At the DFT-r2SCAN level, chalcopyrite CuGaSe2 shows a magnetic moment of 0.0 μB per atom.
At the DFT-r2SCAN level, Nb15WC16 [Im-3m] shows a magnetic moment of 0.0 μB per atom.
At the r²SCAN+rVV10 level, Cu3Ga3Te4Se2 [C2, no. 5] shows a magnetic moment of 0.0 μB per atom.
At the DFT-r2SCAN level, Hf3MoN6 [Ia-3, no. 206] shows a magnetic moment of 0.0 μB per atom.
At the DFT-r2SCAN level, V3Mn5Si16 [I4/mmm, no. 139] shows a magnetic moment of 0.0 μB per atom.
At the r²SCAN+U+rVV10 level, Mn3O2(TeO3)2 [C2/m, no. 12] (remark: the magnetic order is undecided) shows a magnetic moment of 0.2 μB per atom.
According to DFT-r2SCAN, Nb8Ga3C7 [R-3m] has a magnetic moment of 0.0 μB per atom.
At the DFT-r2SCAN level, NdNiIn [P-62m, no. 189] (remark: 4f moments left out) shows a magnetic moment of 0.0 μB per atom. When NdNiIn (P-62m) is measured, the saturation moment per atom is 0.533 μB (Fe2P type, printed per rare-earth atom).
At the DFT-r2SCAN level, Ca2C3 [Pa-3, no. 205] shows a magnetic moment of 0.0 μB per atom.
At the DFT-r2SCAN level, Al2N [R3m, no. 160] shows a magnetic moment of 0.0 μB per atom.
According to r²SCAN+rVV10, BiAs3O6 [P4_332, no. 212] has a magnetic moment of 0.0 μB per atom.
According to DFT-r2SCAN, VMo6S8 [P1, no. 1] has a magnetic moment of 0.1 μB per atom.